formula & space group & theory & magnetization M [Bohr magnetons per atom] \\
\hline
strontium lanthanum telluride SrLa$_{2}$Te$_{4}$ & #122 & r2SCAN+rVV10 & 0.00 \\